Computed values

When Pt₂NiAg₂Cu₇ in Pmmm, #47 (at 16 GPa) is calculated with DFT (PBEsol), the volume per atom is 11.9 Å^3/atom.

We ran PET-MAD-S 1.6+D3(BJ) (machine-learned potential) on zinc blende gallium antimonide and found that its volume per atom is 28.4 Å^3/atom.

We ran PET-OMAD-S (machine-learned potential) on HfMoN₂ in P-3m1, #164 (+1.5% uniaxial strain along [1-100]) and found that its volume per atom is 10.8 Å^3/atom.

When Zr₃Ti₄N₇ in C2/m, #12 is calculated with PET-OMAD-S (machine-learned potential), the volume per atom is 10.4 Å^3/atom.

We ran MACE-MPA-0 (machine-learned potential) on PtCo3GeSi3 in Pm and found that its volume per atom is 13.0 Å^3/atom.

When ordered Ta₀.₅Nb₀.₅STe in P3m1, #156 is calculated with r²SCAN+D3(BJ), the volume per atom is 23.3 Å^3/atom.

We ran MACE-MPA-0 (machine-learned potential) on AuSbP₂O₇ in C2, #5 and found that its volume per atom is 14.1 Å^3/atom.

When TiNb₂MoN₄ in P3m1, #156 (+0.5% biaxial strain in the (11-20) plane) is calculated with r2SCAN meta-GGA, the volume per atom is 10.4 Å^3/atom.

When GdErV₂O₈ in I-4m2, #119 is calculated with MACE-MPA-0 (machine-learned potential), the volume per atom is 14.0 Å^3/atom.

When PdNi₃Si₄ in Pm, #6 (+1% biaxial strain in the (001) plane) is calculated with DFT-LDA, the volume per atom is 12.4 Å^3/atom.

We ran DFT (PBEsol) on NiAuSn8 in C222 and found that its volume per atom is 23.5 Å^3/atom.

When CoMnO₂ in R-3m, #166 is calculated with rigid-ion Morse (force field), the volume per atom is 10.2 Å^3/atom.